Computed values

According to r2SCAN+U, tetragonal Ag1 F6 Mo1 (P4₂/mcm) (remark: the magnetic order is undecided) has a magnetic moment of 0.12 μB/atom. At the r²SCAN level, tetragonal Co1 Fe1 Ge1 Ti1 (P4/nmm) shows a density of 7.98 g/cm³, an energy above competing phases of 73 meV/atom, a cohesive energy of 4.87 eV/atom and a states at Fermi level of 0.26 per eV per atom.